With PET-OMat-S (machine-learned potential), we obtain for Si4TiV (Amm2) a formation energy from the elements of -0.4 eV per atom.